Simulation summary

| formula | space group | method | result |
|---|---|---|---|
| AgSc$_2$In | Pmmm | MACE-MPA-0 (machine-learned potential) | bulk elastic modulus 65 GPa |
| Fe$_5$Si | Cmmm | PET-OMat-S (machine-learned potential) | modulus of rigidity (Hill average) 76.36 GPa; modulus of elasticity (Hill average) 195.2 GPa; ν$_H$ 0.278; polycrystalline longitudinal elastic wave velocity v$_l$ 5.702 km s⁻¹; v$_t$ (polycrystal) 3.161 km s⁻¹; elastic Debye temperature θ$_D$ 469.6 K |